{"compound": "dissociation of adsorbed CH3OH into adsorbed CH3O and H on O-precovered Mo(110) (8.0 O atoms per nm²)", "system": "slab area 1.12 × 10⁻¹⁴ cm² per cell", "method": "RPBE//rev-vdW-DF2", "remark": "not checked against measurements", "reaction energy with each species adsorbed separately [eV]": -0.96}
{"compound": "step TiCl4* + SiH3* → TiCl3* + SiH3Cl* on the Si/Ti-terminated (131) facet of C54-TiSi2 (axes a < b < c)", "method": "RPBE//rev-vdW-DF2", "remark": "this method puts whole depositions too far uphill", "reaction energy with each species adsorbed separately [eV]": -0.26}
{"compound": "Si3H8* → SiH3SiH2SiH2* + H* on Ni/Si-terminated NiSi(111) with 1.9 acac per nm²", "system": "1.54 nm² cell, acac: acetylacetonate", "method": "RPBE//rev-vdW-DF2", "remark": "not checked against measurements; an adsorbed state may be short-lived", "reaction energy with each species adsorbed separately [eV]": -1.01}
{"compound": "RuCl2* → RuCl* + Cl* on Al/Ru-terminated RuAl(110)", "method": "r2SCAN+rVV10//rev-vdW-DF2", "remark": "this method puts whole depositions too far uphill; the slab's lower magnetic state isn't used", "reaction energy with each species adsorbed separately [eV]": -0.23}